formula	space group	functional	result
Ga4TeS3	Pm	HSE06+D3	theoretical direct band gap 2.029 eV; directional harmonic mean hole mass ⟨1/mh*⟩⁻¹ 0.499 m_0
Cd₄MgS₃Te₂	Cm, No. 8	DFT-LDA	theoretical direct band gap 0.657 eV